Relaxed structures from a DFT study of Al on Zn's site next to N on O's site in ZnO (P63mc)

They can include metastable forms and reference structures, such as a clean host or a free molecule. Learned potentials proposed many of the starting structures, and made any amorphous part.

A periodic cell (AlNO149Zn149), relaxed in DD-r2SCAN (23.1% exact exchange):
300
Lattice="16.1289 0 0 -8.0644 13.968 0 0 0 15.5288" pbc="T T T"
Zn 3.226 1.862 0
Zn 6.453 1.862 -0.001
Zn 4.837 4.656 0.003
Zn 8.065 4.654 -0.001
Zn 6.452 7.45 0
Zn 9.678 7.449 0.001
Zn -3.226 13.036 0.001
O 12.899 1.863 1.934
O 3.223 13.039 1.934
O 0 1.863 1.961
O 3.227 1.861 1.971
O 6.453 1.863 1.968
O 9.673 1.865 1.959
O -1.615 4.656 1.965
O 1.613 4.656 1.967
O 4.841 4.654 1.974
O 8.064 4.654 1.968
O 11.285 4.655 1.959
O -3.23 7.449 1.968
O 3.226 7.449 1.967
O 6.453 7.448 1.971
O 9.677 7.447 1.972
O -0.002 7.45 1.967
O -4.839 10.243 1.969
O -1.615 10.246 1.968
O 1.611 10.245 1.965
O 4.838 10.242 1.961
O 8.064 10.243 1.967
O -6.452 13.036 1.967
O -3.224 13.038 1.972
O -0.002 13.041 1.959
O 6.451 13.037 1.957
Zn 1.61 0.931 2.584
Zn 4.84 0.932 2.591
Zn 8.064 0.93 2.587
Zn 11.294 0.929 2.561
Zn 14.51 0.933 2.567
Zn -0.002 3.724 2.581
Zn 3.224 3.724 2.586
Zn 6.454 3.723 2.595
Zn 9.678 3.726 2.587
Zn 12.899 3.719 2.574
Zn -1.615 6.517 2.583
Zn 1.611 6.519 2.583
Zn 4.838 6.52 2.586
Zn 8.064 6.516 2.591
Zn 11.29 6.514 2.59
Zn -3.226 9.312 2.586
Zn 0 9.314 2.583
Zn 3.225 9.314 2.581
Zn 6.45 9.314 2.584
Zn 9.676 9.312 2.585
Zn -4.84 12.106 2.585
Zn -1.609 12.108 2.59
Zn 1.616 12.111 2.574
Zn 4.833 12.11 2.567
Zn 8.061 12.108 2.582
O 11.29 0.931 4.522
O 14.513 0.931 4.538
O 12.897 3.724 4.545
O 1.61 12.111 4.545
O 4.837 12.108 4.538
O 1.611 0.932 4.555
O 4.842 0.934 4.564
O 8.061 0.928 4.555
O -0.002 3.724 4.552
O 3.225 3.724 4.558
O 6.456 3.722 4.569
O 9.678 3.729 4.555
O -1.615 6.518 4.555
O 1.612 6.519 4.554
O 4.838 6.519 4.558
O 8.064 6.514 4.564
O 11.29 6.512 4.563
O -3.226 9.312 4.558
O -0.001 9.313 4.555
O 3.226 9.314 4.552
O 6.45 9.313 4.556
O 9.676 9.311 4.557
O -4.839 12.106 4.557
O -1.608 12.109 4.563
O 8.062 12.107 4.554
Zn -0.009 1.859 5.169
Zn 3.222 1.862 5.174
Zn 6.457 1.859 5.187
Zn 9.686 1.857 5.154
Zn 12.896 1.856 5.165
Zn 11.292 4.649 5.186
Zn -1.618 4.651 5.167
Zn 1.609 4.656 5.17
Zn 4.837 4.657 5.171
Zn 8.07 4.653 5.187
Zn -3.226 7.448 5.174
Zn -0.001 7.45 5.171
Zn 9.678 7.449 5.174
Zn 3.224 7.453 5.17
Zn 6.45 7.452 5.174
Zn -4.84 10.243 5.173
Zn -1.612 10.243 5.174
Zn 1.614 10.25 5.167
Zn 8.062 10.246 5.172
Zn 4.837 10.252 5.169
Zn -6.455 13.037 5.172
Zn -3.226 13.036 5.174
Zn 0.007 13.039 5.186
Zn 3.227 13.046 5.165
Zn 6.445 13.041 5.168
O -0.005 1.86 7.14
O 3.227 1.861 7.147
O 9.669 1.867 7.109
O 12.897 1.858 7.12
O -1.617 4.654 7.137
O 1.611 4.656 7.142
O 4.839 4.655 7.144
O -3.23 7.447 7.148
O 6.453 7.449 7.147
O 9.679 7.449 7.147
O -0.002 7.451 7.142
O 3.225 7.45 7.142
O -4.838 10.243 7.145
O -1.613 10.247 7.148
O 1.612 10.247 7.137
O 4.838 10.248 7.14
O 8.064 10.244 7.144
O -6.453 13.036 7.144
O -3.225 13.035 7.147
O 3.226 13.044 7.12
O 6.448 13.039 7.139
O 6.463 1.855 7.168
O 8.076 4.649 7.168
O 11.28 4.645 7.167
O 0.004 13.051 7.167
Zn 1.605 0.932 7.759
Zn 4.836 0.928 7.759
Zn 8.091 0.942 7.761
Zn 11.285 0.934 7.849
Zn 14.499 0.935 7.764
Zn -0.004 3.723 7.756
Zn 3.222 3.725 7.758
Zn 6.447 3.727 7.758
Zn 9.681 3.696 7.761
Zn 12.908 3.703 7.765
Zn -1.613 6.513 7.759
Zn 1.611 6.519 7.759
Zn 4.836 6.521 7.758
Zn 8.066 6.522 7.759
Zn 11.29 6.514 7.762
Zn -3.225 9.311 7.761
Zn 0.004 9.314 7.759
Zn 3.225 9.316 7.756
Zn 6.447 9.318 7.759
Zn 9.675 9.315 7.76
Zn -4.842 12.106 7.76
Zn -1.61 12.108 7.762
Zn 1.634 12.112 7.765
Zn 4.826 12.117 7.764
Zn 8.056 12.11 7.759
O 1.618 0.933 9.731
O 4.861 0.933 9.734
O 14.513 0.943 9.734
O 0.007 3.727 9.727
O 3.229 3.722 9.73
O 6.448 3.727 9.731
O 12.919 3.74 9.73
O -1.615 6.522 9.729
O 1.613 6.518 9.731
O 4.843 6.517 9.73
O 8.074 6.498 9.734
O 11.274 6.487 9.737
O -3.226 9.312 9.734
O -0.004 9.311 9.729
O 3.227 9.304 9.727
O 6.453 9.307 9.731
O 9.677 9.308 9.733
O -4.836 12.108 9.733
O -1.594 12.135 9.737
O 1.607 12.084 9.73
O 4.827 12.102 9.734
O 8.059 12.108 9.731
O 8.177 1.034 9.797
N 11.167 1.002 9.789
O 9.644 3.575 9.797
Zn 12.833 1.832 10.326
Zn -0.007 1.863 10.344
Zn 3.229 1.86 10.346
Zn 11.299 4.622 10.34
Zn -1.606 4.656 10.347
Zn 1.615 4.655 10.347
Zn 4.831 4.66 10.35
Zn -3.233 7.44 10.341
Zn 3.227 7.448 10.347
Zn 6.455 7.447 10.346
Zn -0.002 7.45 10.346
Zn -4.84 10.244 10.349
Zn 1.617 10.237 10.347
Zn 4.834 10.249 10.344
Zn 8.061 10.247 10.346
Zn -1.609 10.254 10.341
Zn -6.457 13.038 10.346
Zn 0.034 13.046 10.34
Zn 6.434 13.047 10.339
Zn 3.217 13.112 10.326
Zn 6.447 1.877 10.356
Al 9.689 1.855 10.352
Zn 8.05 4.652 10.356
Zn 9.678 7.45 10.352
Zn -3.226 13.036 10.352
O 9.639 1.884 12.16
O 0.008 1.865 12.318
O 3.23 1.863 12.317
O 6.449 1.868 12.32
O 12.916 1.877 12.335
O 11.281 4.649 12.309
O -1.607 4.665 12.319
O 1.615 4.657 12.319
O 4.837 4.657 12.32
O 8.058 4.655 12.32
O -3.231 7.448 12.314
O -0.001 7.45 12.318
O 3.226 7.447 12.319
O 6.453 7.445 12.317
O 9.676 7.448 12.321
O -4.839 10.243 12.32
O -1.614 10.248 12.314
O 1.608 10.233 12.319
O 4.84 10.235 12.318
O 8.066 10.241 12.318
O -6.449 13.036 12.318
O -3.225 13.039 12.321
O 0.002 13.048 12.309
O 3.219 13.018 12.335
O 6.453 13.036 12.314
Zn 1.614 0.931 12.934
Zn 4.835 0.93 12.942
Zn 8.053 0.931 12.929
Zn 11.296 0.928 12.864
Zn 14.518 0.933 12.924
Zn 0.001 3.725 12.934
Zn 3.223 3.724 12.939
Zn 6.442 3.73 12.945
Zn 9.672 3.734 12.929
Zn 12.912 3.731 12.929
Zn -1.614 6.523 12.936
Zn 1.611 6.519 12.936
Zn 4.838 6.521 12.939
Zn 8.063 6.522 12.942
Zn 11.29 6.515 12.932
Zn -3.225 9.311 12.933
Zn -0.005 9.31 12.936
Zn 3.226 9.311 12.934
Zn 6.452 9.31 12.934
Zn 9.677 9.312 12.938
Zn -4.839 12.105 12.938
Zn -1.61 12.107 12.932
Zn 1.612 12.095 12.929
Zn 4.838 12.102 12.924
Zn 8.063 12.106 12.93
O 11.271 0.942 14.848
O 1.616 0.931 14.906
O 4.842 0.932 14.911
O 8.069 0.939 14.886
O 14.517 0.93 14.9
O 0 3.726 14.906
O 3.228 3.724 14.91
O 6.451 3.725 14.911
O 9.673 3.716 14.886
O 12.899 3.733 14.902
O -1.616 6.521 14.908
O 1.612 6.519 14.908
O 4.84 6.517 14.91
O 8.065 6.515 14.911
O 11.287 6.517 14.903
O -3.226 9.312 14.905
O -0.004 9.313 14.908
O 3.224 9.311 14.906
O 6.453 9.309 14.906
O 9.678 9.31 14.91
O -4.837 12.106 14.91
O -1.613 12.109 14.903
O 1.604 12.104 14.902
O 4.84 12.105 14.9
O 8.067 12.104 14.903
Zn -0.002 1.861 15.518
Zn 9.681 1.86 15.526
Zn 12.894 1.86 15.487
Zn -1.614 4.656 15.522
Zn 1.612 4.656 15.524
Zn 11.287 4.655 15.519
Zn -3.229 7.449 15.525
Zn -0.002 7.45 15.524
Zn 3.225 7.45 15.524
Zn -4.838 10.243 15.526
Zn -1.614 10.246 15.525
Zn 1.612 10.244 15.522
Zn 4.838 10.245 15.518
Zn 8.064 10.244 15.524
Zn -6.453 13.037 15.524
Zn -0.001 13.04 15.519
Zn 3.223 13.046 15.487
Zn 6.452 13.036 15.514

A periodic cell (AlNO149Zn149, charge +1, net moment 1 μB), relaxed in r2SCAN:
300
Lattice="16.1778 0 0 -8.0889 14.0103 0 0 0 15.6339" pbc="T T T"
Zn -0.003 1.867 0.001
Zn 3.237 1.867 0.001
Zn 6.473 1.866 0.003
Zn 9.706 1.866 0.017
Zn 12.939 1.866 0.003
Zn -1.619 4.668 0.003
Zn 1.617 4.667 -0.001
Zn 4.854 4.668 0.003
Zn -3.237 7.471 -0.001
Zn -0.001 7.469 -0.001
Zn 3.236 7.469 -0.001
Zn 6.472 7.471 -0.001
Zn 9.706 7.475 -0.001
Zn -4.854 10.275 -0.001
Zn -1.619 10.273 0.002
Zn 1.617 10.27 0.005
Zn 4.853 10.273 0.002
Zn 8.088 10.275 -0.001
Zn -6.472 13.078 -0.001
Zn -3.236 13.077 0.004
Zn 0 13.074 0.006
Zn 3.234 13.074 0.006
Zn 6.47 13.077 0.004
O -0.004 1.867 1.98
O 3.238 1.867 1.98
O 6.475 1.866 1.977
O 9.706 1.863 1.983
O 12.937 1.866 1.978
O -1.621 4.667 1.981
O 1.617 4.667 1.978
O 4.856 4.667 1.98
O 8.089 4.667 1.963
O 11.323 4.667 1.963
O -3.236 7.471 1.977
O -0.001 7.47 1.977
O 3.235 7.47 1.977
O 6.471 7.471 1.977
O 9.706 7.472 1.976
O -4.854 10.275 1.977
O -1.618 10.275 1.98
O 1.617 10.276 1.983
O 4.853 10.275 1.98
O 8.088 10.275 1.977
O -6.472 13.078 1.977
O -3.233 13.079 1.983
O 0.001 13.077 1.981
O 3.233 13.077 1.981
O 6.467 13.079 1.983
Zn 1.617 0.935 2.605
Zn 4.855 0.936 2.611
Zn 8.086 0.931 2.616
Zn 11.326 0.931 2.616
Zn 14.557 0.936 2.611
Zn -0.001 3.735 2.607
Zn 3.236 3.735 2.606
Zn 6.475 3.735 2.606
Zn 9.706 3.738 2.596
Zn 12.937 3.735 2.607
Zn -1.619 6.537 2.604
Zn 1.617 6.536 2.603
Zn 4.854 6.537 2.604
Zn 8.089 6.535 2.599
Zn 11.323 6.535 2.599
Zn -3.237 9.34 2.604
Zn -0.002 9.338 2.605
Zn 3.236 9.338 2.605
Zn 6.472 9.34 2.604
Zn 9.706 9.34 2.604
Zn -4.854 12.143 2.603
Zn -1.617 12.142 2.611
Zn 1.617 12.142 2.616
Zn 4.851 12.142 2.611
Zn 8.088 12.143 2.603
O 1.617 0.936 4.585
O 4.858 0.938 4.593
O 8.085 0.932 4.593
O 11.327 0.932 4.593
O 14.554 0.938 4.593
O -0.003 3.737 4.587
O 3.237 3.737 4.587
O 6.475 3.733 4.588
O 9.706 3.736 4.568
O 12.936 3.733 4.589
O -1.621 6.536 4.585
O 1.617 6.536 4.583
O 4.855 6.536 4.585
O 8.09 6.536 4.579
O 11.322 6.536 4.579
O -3.237 9.339 4.584
O -0.001 9.339 4.585
O 3.235 9.339 4.585
O 6.471 9.339 4.584
O 9.706 9.34 4.584
O -4.853 12.144 4.583
O -1.614 12.144 4.592
O 1.617 12.146 4.598
O 4.848 12.144 4.592
O 8.087 12.144 4.583
Zn -0.001 1.868 5.211
Zn 3.235 1.868 5.211
Zn 6.473 1.869 5.226
Zn 9.706 1.874 5.2
Zn 12.938 1.869 5.226
Zn -1.622 4.669 5.207
Zn 1.617 4.669 5.209
Zn 4.856 4.669 5.207
Zn 8.097 4.669 5.207
Zn 11.314 4.669 5.208
Zn -3.24 7.471 5.206
Zn -0.001 7.47 5.206
Zn 3.235 7.47 5.206
Zn 6.474 7.471 5.206
Zn 9.706 7.472 5.208
Zn -4.855 10.275 5.207
Zn -1.619 10.272 5.209
Zn 1.617 10.27 5.207
Zn 4.854 10.272 5.209
Zn 8.089 10.275 5.207
Zn -6.472 13.077 5.208
Zn -3.237 13.076 5.209
Zn -0.001 13.078 5.224
Zn 3.235 13.078 5.224
Zn 6.471 13.076 5.209
O -0.005 1.869 7.194
O 3.239 1.869 7.194
O 6.486 1.868 7.219
O 9.706 1.87 7.17
O 12.926 1.868 7.219
O -1.628 4.667 7.192
O 1.617 4.667 7.192
O 4.862 4.667 7.192
O 8.105 4.668 7.182
O 11.306 4.667 7.182
O -3.241 7.469 7.189
O -0.002 7.469 7.188
O 3.236 7.469 7.188
O 6.475 7.47 7.189
O 9.706 7.473 7.191
O -4.854 10.276 7.188
O -1.618 10.275 7.191
O 1.617 10.271 7.189
O 4.852 10.275 7.191
O 8.088 10.277 7.188
O -6.472 13.08 7.188
O -3.236 13.079 7.191
O 0 13.089 7.215
O 3.234 13.089 7.215
O 6.47 13.079 7.191
Zn 1.617 0.935 7.813
Zn 4.854 0.934 7.813
Zn 8.109 0.945 7.812
Zn 11.303 0.945 7.811
Zn 14.558 0.934 7.813
Zn -0.004 3.738 7.812
Zn 3.238 3.738 7.812
Zn 6.485 3.75 7.811
Zn 12.926 3.751 7.812
Zn -1.62 6.54 7.811
Zn 1.617 6.538 7.814
Zn 4.854 6.54 7.811
Zn 8.091 6.536 7.813
Zn 11.321 6.536 7.813
Zn -3.239 9.34 7.812
Zn -0.002 9.337 7.813
Zn 3.236 9.337 7.813
Zn 6.473 9.34 7.812
Zn 9.706 9.344 7.812
Zn -4.856 12.144 7.812
Zn -1.624 12.14 7.812
Zn 1.617 12.133 7.812
Zn 4.858 12.14 7.812
Zn 8.09 12.144 7.812
Zn 9.705 3.738 7.898
O 1.617 0.941 9.795
O 4.89 0.943 9.798
O 14.522 0.943 9.798
N 9.706 3.598 9.846
O -0.013 3.736 9.793
O 3.247 3.736 9.793
O 6.502 3.746 9.797
O 12.91 3.747 9.797
O -1.624 6.536 9.791
O 1.617 6.533 9.793
O 4.858 6.535 9.791
O 8.089 6.53 9.798
O 11.323 6.53 9.799
O -3.235 9.344 9.793
O -0.004 9.338 9.792
O 3.238 9.338 9.792
O 6.469 9.344 9.793
O 9.706 9.344 9.792
O 1.617 12.137 9.793
O -4.85 12.15 9.793
O -1.607 12.161 9.795
O 4.841 12.161 9.795
O 8.085 12.151 9.793
O 8.233 0.989 9.862
O 11.179 0.99 9.862
Zn -0.011 1.864 10.418
Zn 3.245 1.864 10.418
Zn 6.49 1.882 10.421
Al 9.706 1.855 10.439
Zn 12.922 1.882 10.421
Zn -1.63 4.672 10.418
Zn 1.617 4.663 10.416
Zn 4.864 4.672 10.418
Zn 8.15 4.662 10.417
Zn 11.261 4.661 10.418
Zn -3.238 7.475 10.42
Zn -0.002 7.468 10.419
Zn 3.236 7.468 10.419
Zn 6.472 7.475 10.42
Zn 9.706 7.479 10.419
Zn -4.854 10.28 10.42
Zn -1.618 10.279 10.418
Zn 1.617 10.261 10.421
Zn 4.852 10.279 10.418
Zn 8.088 10.28 10.42
Zn -6.472 13.079 10.422
Zn -3.237 13.079 10.426
Zn 0.008 13.058 10.43
Zn 3.226 13.058 10.43
Zn 6.472 13.079 10.426
O 9.706 1.833 12.246
O -0.006 1.867 12.394
O 3.24 1.867 12.394
O 6.485 1.868 12.391
O 12.927 1.868 12.392
O -1.62 4.668 12.393
O 1.617 4.666 12.393
O 4.854 4.668 12.392
O 8.084 4.67 12.405
O 11.329 4.671 12.406
O -3.236 7.472 12.396
O -0.002 7.468 12.396
O 3.236 7.468 12.396
O 6.471 7.472 12.396
O 9.706 7.476 12.396
O -4.852 10.278 12.397
O -1.617 10.275 12.395
O 1.617 10.268 12.398
O 4.851 10.275 12.395
O 8.087 10.278 12.397
O -6.472 13.079 12.399
O -3.232 13.079 12.4
O 0.004 13.073 12.399
O 3.23 13.073 12.399
O 6.466 13.079 12.4
Zn 1.617 0.938 13.026
Zn 4.855 0.936 13.028
Zn 8.079 0.919 13.032
Zn 11.333 0.919 13.032
Zn 14.557 0.936 13.028
Zn 0 3.735 13.027
Zn 3.235 3.735 13.027
Zn 6.466 3.738 13.031
Zn 9.706 3.734 12.998
Zn 12.946 3.738 13.031
Zn -1.62 6.537 13.028
Zn 1.617 6.535 13.026
Zn 4.854 6.537 13.027
Zn 8.09 6.544 13.028
Zn 11.323 6.544 13.028
Zn -3.237 9.342 13.027
Zn -0.003 9.335 13.029
Zn 3.237 9.335 13.029
Zn 6.471 9.342 13.027
Zn 9.706 9.346 13.026
Zn -4.854 12.146 13.03
Zn -1.621 12.137 13.033
Zn 1.617 12.127 13.038
Zn 4.856 12.137 13.033
Zn 8.088 12.146 13.03
O 1.617 0.937 15.003
O 4.858 0.935 15.003
O 8.098 0.935 14.991
O 11.314 0.935 14.991
O 14.554 0.935 15.004
O -0.002 3.735 15.003
O 3.237 3.735 15.003
O 6.471 3.731 15.003
O 9.706 3.715 14.968
O 12.941 3.731 15.003
O -1.62 6.535 15.004
O 1.617 6.535 15.003
O 4.854 6.535 15.004
O 8.09 6.535 15.003
O 11.322 6.536 15.003
O -3.235 9.34 15.004
O -0.001 9.339 15.006
O 3.235 9.339 15.006
O 6.47 9.34 15.004
O 9.706 9.342 15.003
O -4.852 12.145 15.006
O -1.616 12.144 15.008
O 1.617 12.141 15.009
O 4.85 12.144 15.008
O 8.086 12.145 15.006
Zn 8.094 4.665 15.619
Zn 11.319 4.665 15.619

A periodic cell (AlNO149Zn149), relaxed in r2SCAN:
300
Lattice="16.1778 0 0 -8.0889 14.0103 0 0 0 15.6339" pbc="T T T"
Zn 3.235 1.867 0.003
Zn 6.473 1.868 0.002
Zn 9.71 1.866 0
Zn 4.852 4.67 0.006
Zn 8.09 4.668 0.002
Zn -3.239 7.472 -0.001
Zn -0.002 7.473 -0.002
Zn 6.472 7.472 0.003
Zn 9.707 7.472 0.004
Zn -4.853 10.274 0
Zn -1.619 10.277 -0.001
Zn -3.235 13.075 0.004
O 12.939 1.869 1.945
O 3.233 13.079 1.945
O 0 1.868 1.971
O 3.237 1.867 1.981
O 6.472 1.869 1.978
O 9.702 1.87 1.969
O -1.62 4.67 1.975
O 1.618 4.67 1.977
O 4.856 4.668 1.985
O 8.088 4.668 1.978
O 11.32 4.67 1.969
O -3.239 7.472 1.978
O -0.002 7.473 1.977
O 3.235 7.472 1.977
O 6.473 7.471 1.981
O 9.707 7.469 1.983
O -4.853 10.274 1.979
O -1.619 10.277 1.978
O 1.616 10.276 1.975
O 4.853 10.273 1.971
O 8.089 10.274 1.977
O -6.471 13.076 1.977
O -3.233 13.077 1.983
O -0.002 13.08 1.969
O 6.471 13.076 1.967
Zn 1.614 0.934 2.605
Zn 4.855 0.935 2.612
Zn 8.088 0.932 2.608
Zn 11.328 0.932 2.582
Zn 14.554 0.936 2.589
Zn -0.002 3.735 2.601
Zn 3.234 3.736 2.606
Zn 6.473 3.735 2.615
Zn 9.707 3.737 2.608
Zn 12.939 3.731 2.595
Zn -1.619 6.537 2.604
Zn 1.616 6.539 2.603
Zn 4.853 6.54 2.606
Zn 8.089 6.536 2.612
Zn 11.325 6.533 2.611
Zn -3.235 9.34 2.606
Zn 0 9.342 2.604
Zn 3.235 9.342 2.601
Zn 6.469 9.343 2.604
Zn 9.705 9.34 2.606
Zn -4.854 12.143 2.606
Zn -1.614 12.144 2.611
Zn 1.621 12.148 2.595
Zn 4.848 12.146 2.588
Zn 8.085 12.144 2.603
O 1.616 0.935 4.583
O 4.857 0.937 4.592
O 8.085 0.931 4.583
O 11.324 0.934 4.551
O 14.557 0.934 4.566
O -0.002 3.735 4.58
O 3.235 3.736 4.585
O 6.476 3.733 4.597
O 9.707 3.74 4.583
O 12.936 3.736 4.573
O -1.619 6.538 4.582
O 1.617 6.538 4.582
O 4.853 6.539 4.585
O 8.088 6.533 4.592
O 11.324 6.532 4.591
O -3.235 9.34 4.586
O 0 9.341 4.582
O 3.236 9.342 4.58
O 6.47 9.341 4.583
O 9.706 9.339 4.585
O -4.853 12.143 4.585
O -1.613 12.145 4.591
O 1.615 12.147 4.573
O 4.852 12.145 4.566
O 8.086 12.144 4.582
Zn -0.009 1.865 5.208
Zn 3.232 1.867 5.212
Zn 6.476 1.864 5.225
Zn 9.716 1.863 5.193
Zn 12.935 1.862 5.203
Zn -1.623 4.665 5.205
Zn 1.614 4.67 5.208
Zn 4.852 4.671 5.209
Zn 8.095 4.667 5.225
Zn 11.326 4.663 5.224
Zn -3.235 7.471 5.212
Zn -0.001 7.472 5.209
Zn 3.233 7.476 5.208
Zn 6.47 7.475 5.212
Zn 9.707 7.472 5.212
Zn -4.854 10.274 5.211
Zn -1.617 10.274 5.212
Zn 1.619 10.281 5.205
Zn 4.851 10.283 5.208
Zn 8.087 10.277 5.21
Zn -6.475 13.077 5.21
Zn -3.235 13.075 5.212
Zn 0.007 13.078 5.224
Zn 3.237 13.085 5.203
Zn 6.464 13.08 5.207
O -0.006 1.866 7.185
O 3.236 1.866 7.192
O 6.482 1.86 7.213
O 9.7 1.872 7.155
O 12.934 1.862 7.165
O -1.622 4.668 7.182
O 1.616 4.67 7.187
O 4.853 4.67 7.189
O 8.101 4.664 7.213
O 11.315 4.659 7.212
O -3.239 7.47 7.193
O -0.002 7.473 7.187
O 3.234 7.473 7.187
O 6.473 7.472 7.192
O 9.708 7.472 7.192
O -4.853 10.274 7.19
O -1.618 10.278 7.193
O 1.617 10.279 7.182
O 4.852 10.28 7.185
O 8.088 10.276 7.189
O -6.473 13.076 7.189
O -3.235 13.074 7.192
O 0.005 13.09 7.212
O 3.237 13.086 7.165
O 6.467 13.079 7.185
Zn 1.61 0.935 7.815
Zn 4.85 0.931 7.815
Zn 8.115 0.944 7.817
Zn 14.542 0.939 7.82
Zn -0.004 3.734 7.812
Zn 3.232 3.736 7.814
Zn 6.467 3.738 7.813
Zn 9.711 3.708 7.817
Zn 12.948 3.713 7.82
Zn -1.617 6.533 7.815
Zn 1.616 6.539 7.815
Zn 4.851 6.541 7.814
Zn 8.09 6.542 7.815
Zn 11.324 6.534 7.817
Zn -3.235 9.34 7.817
Zn 0.005 9.342 7.815
Zn 3.235 9.345 7.812
Zn 6.466 9.346 7.815
Zn 9.705 9.343 7.815
Zn -4.857 12.142 7.816
Zn -1.615 12.144 7.817
Zn 1.641 12.149 7.82
Zn 8.08 12.147 7.815
Zn 4.84 12.155 7.82
Zn 11.32 0.936 7.91
O 1.622 0.935 9.794
O 4.874 0.935 9.797
O 14.555 0.947 9.797
N 11.201 1.005 9.849
O 0.007 3.738 9.79
O 3.239 3.733 9.793
O 6.468 3.738 9.794
O 12.958 3.749 9.793
O -1.62 6.542 9.792
O 1.618 6.538 9.793
O 4.857 6.537 9.793
O 8.098 6.519 9.797
O 11.309 6.507 9.799
O -3.235 9.34 9.797
O -0.004 9.339 9.792
O 3.237 9.333 9.79
O 6.472 9.335 9.794
O 9.706 9.337 9.795
O -4.851 12.144 9.795
O 1.614 12.121 9.793
O 4.84 12.14 9.797
O 8.083 12.146 9.794
O -1.599 12.171 9.799
O 8.2 1.036 9.86
O 9.674 3.588 9.86
Zn 12.867 1.834 10.396
Zn -0.008 1.868 10.417
Zn 3.239 1.865 10.419
Zn 6.465 1.882 10.429
Al 9.716 1.862 10.423
Zn 11.335 4.637 10.413
Zn -1.611 4.67 10.42
Zn 1.62 4.669 10.42
Zn 4.846 4.674 10.423
Zn 8.074 4.668 10.429
Zn -3.243 7.463 10.414
Zn -0.002 7.473 10.419
Zn 3.237 7.471 10.42
Zn 6.475 7.471 10.419
Zn 9.707 7.473 10.425
Zn -4.855 10.275 10.422
Zn -1.614 10.285 10.414
Zn 1.622 10.268 10.42
Zn 4.849 10.281 10.417
Zn 8.085 10.279 10.419
Zn -6.477 13.077 10.419
Zn -3.236 13.075 10.426
Zn 0.034 13.083 10.413
Zn 6.453 13.087 10.412
Zn 3.227 13.159 10.396
O 9.67 1.889 12.24
O 0.007 1.87 12.398
O 3.24 1.868 12.398
O 6.469 1.873 12.4
O 12.954 1.882 12.413
O -1.612 4.679 12.399
O 1.62 4.671 12.399
O 4.851 4.671 12.4
O 8.083 4.669 12.4
O 11.316 4.663 12.389
O -3.24 7.471 12.394
O -0.001 7.472 12.398
O 3.236 7.469 12.399
O 6.473 7.468 12.398
O 9.705 7.47 12.402
O -4.854 10.274 12.4
O -1.619 10.279 12.394
O 1.613 10.264 12.399
O 4.855 10.266 12.398
O 8.091 10.272 12.398
O -6.468 13.075 12.398
O -3.235 13.078 12.402
O 0.002 13.087 12.389
O 3.229 13.058 12.413
O 6.473 13.075 12.394
Zn 1.619 0.933 13.025
Zn 4.85 0.933 13.033
Zn 8.079 0.933 13.021
Zn 11.331 0.93 12.959
Zn 14.562 0.936 13.014
Zn 0.001 3.736 13.025
Zn 3.233 3.735 13.03
Zn 6.462 3.741 13.036
Zn 9.702 3.745 13.021
Zn 12.951 3.741 13.019
Zn -1.619 6.543 13.026
Zn 1.616 6.539 13.026
Zn 4.852 6.54 13.03
Zn 8.088 6.542 13.033
Zn 11.324 6.534 13.023
Zn -3.235 9.339 13.024
Zn -0.005 9.338 13.026
Zn 3.236 9.339 13.025
Zn 6.472 9.339 13.025
Zn 9.707 9.341 13.029
Zn -4.854 12.142 13.029
Zn -1.615 12.144 13.023
Zn 1.617 12.132 13.019
Zn 4.853 12.14 13.014
Zn 8.087 12.143 13.021
O 11.306 0.944 14.948
O 1.621 0.934 15.004
O 4.857 0.934 15.009
O 8.094 0.941 14.984
O 14.561 0.933 14.998
O 0 3.737 15.004
O 3.237 3.735 15.008
O 6.471 3.736 15.009
O 9.703 3.727 14.984
O 12.939 3.744 14.999
O -1.621 6.541 15.005
O 1.617 6.538 15.005
O 4.855 6.537 15.008
O 8.09 6.535 15.009
O 11.321 6.536 15.001
O -3.236 9.34 15.003
O -0.004 9.341 15.005
O 3.234 9.339 15.004
O 6.472 9.337 15.004
O 9.707 9.338 15.008
O -4.852 12.142 15.008
O -1.618 12.146 15.001
O 1.609 12.141 14.999
O 4.855 12.142 14.998
O 8.092 12.14 15.001
Zn -0.002 1.867 15.627
Zn 12.933 1.865 15.597
Zn -1.619 4.67 15.63
Zn 1.617 4.67 15.632
Zn 11.321 4.669 15.627
Zn 3.235 7.473 15.632
Zn 1.617 10.275 15.63
Zn 4.853 10.276 15.627
Zn 8.088 10.275 15.632
Zn -6.472 13.076 15.632
Zn -0.001 13.079 15.627
Zn 3.233 13.085 15.597
Zn 6.472 13.076 15.623
